DFT results

Ni12Pt3Fe [P4/mmm] (at 8 GPa) was studied in PBEsol+DMFT, where its calculated E_gap equals 0.00 eV.
Within PET-MAD-S 1.6 (machine-learned potential), Ca3Tl4Al2 [C2/m] is found to have a compression modulus of 40 GPa.
Within DFT (PBEsol), ZnIr2Sc4 [R-3m] is found to have a V/N of 18.6 Å³/atom.
MgLi2Ge [F-43m] was studied in PBEsol0, where its V/N equals 16.1 Å³/atom.